Computed values

Formula  Symmetry  System  Theory  Electron effective mass m* [mₑ]
InScO3  R3c  -  PBEsol  0.39
cubic zirconium dioxide  #225  at 6 GPa  RPBE  0.78